[LDA] In2STeSe [Cc, monoclinic] (remark: doubtful: it includes the strain energy of another functional's geometry): energy of mixing from In2STe2 and In2SSe2 in the Imm2 structure = 2.306 meV/atom